{"formula": "an interstitial O2 molecule in amorphous In-Ga-Zn oxide (In:Ga:Zn = 3:1:2)", "xc": "HSE06 hybrid DFT", "remark": "a learned potential made the glass; not checked against measurements, and a related check on crystals missed", "standard deviation over sites beside voids of the effective correlation energy U [eV]": 0.53}
{"formula": "interstitial molecular O2 in amorphous gallium zinc oxide (Ga:Zn = 1:5)", "xc": "DD-PBE0", "remark": "a learned potential made the glass; not checked against measurements, and a related check on crystals missed", "standard deviation over sites beside voids of the effective correlation energy U [eV]": 0.27}
{"formula": "interstitial O2 molecule in 5:1:3 amorphous In-Ga-Zn oxide (ratio In:Ga:Zn)", "xc": "r2SCAN meta-GGA", "remark": "a learned potential made the glass; not checked against measurements, and a related check on crystals missed; the sites that gave a value needn't be typical", "standard deviation over sites beside voids of the effective correlation energy U [eV]": 0.22}
{"formula": "interstitial molecular O2 in amorphous InGaZnO4", "xc": "r2SCAN meta-GGA", "remark": "a learned potential made the glass; not checked against measurements, and a related check on crystals missed", "standard deviation over sites beside voids of the effective correlation energy U [eV]": 0.45}
{"formula": "interstitial O2 molecule in 1:2:1 amorphous In-Ga-Zn oxide (ratio In:Ga:Zn)", "xc": "HSE06 hybrid DFT", "remark": "a learned potential made the glass; not checked against measurements, and a related check on crystals missed", "standard deviation over sites beside voids of the effective correlation energy U [eV]": 0.35}
{"formula": "interstitial O2 molecule in 2:1:2 amorphous In-Ga-Zn oxide (ratio In:Ga:Zn)", "xc": "HSE06 hybrid DFT", "remark": "a learned potential made the glass; not checked against measurements, and a related check on crystals missed", "standard deviation over sites beside voids of the effective correlation energy U [eV]": 0.17}